Relaxed structures from a DFT study of a free-standing 0.81 nm diameter [100] nanowire of Al3Zr (I4/mmm); D023 structure, 12 atoms per repeat

They can include metastable forms, forms that only their symmetry keeps from distorting, and reference structures, such as a clean host or a free molecule. Many lattices were held, and may come from another functional.

A wire (9 Al and 3 Zr atoms), relaxed in PBEsol:
12
Lattice="3.998 0 0 0 17.8 0 0 -8.9 15.4153" pbc="T F F"
Al 1.999 5.406 4.744
Zr 0 3.43 4.777
Al 0 5.543 6.607
Al 0 1.403 6.691
Al 1.999 3.411 6.683
Al 1.999 7.407 6.731
Al 1.999 1.441 8.62
Zr 0 3.444 8.721
Al 1.999 5.48 8.736
Zr 0 7.386 8.707
Al 1.999 3.564 10.725
Al 0 5.486 10.749

A wire (9 Al and 3 Zr atoms), relaxed in r2SCAN:
12
Lattice="3.998 0 0 0 17.8 0 0 -8.9 15.4153" pbc="T F F"
Zr 0 3.419 4.759
Al 1.999 5.399 4.764
Al 0 5.536 6.613
Al 0 1.39 6.69
Al 1.999 3.421 6.686
Al 1.999 7.386 6.734
Al 1.999 1.415 8.561
Zr 0 3.434 8.733
Al 1.999 5.48 8.73
Zr 0 7.408 8.714
Al 1.999 3.618 10.748
Al 0 5.493 10.759

A wire (9 Al and 3 Zr atoms, net moment 1.3 μB), relaxed in r2SCAN:
12
Lattice="3.998 0 0 0 17.8 0 0 -8.9 15.4153" pbc="T F F"
Zr 0 3.417 4.752
Al 1.999 5.392 4.766
Al 0 5.539 6.609
Al 0 1.388 6.696
Al 1.999 3.422 6.688
Al 1.999 7.383 6.741
Al 1.999 1.417 8.557
Zr 0 3.437 8.729
Al 1.999 5.479 8.729
Zr 0 7.415 8.716
Al 1.999 3.623 10.747
Al 0 5.487 10.761
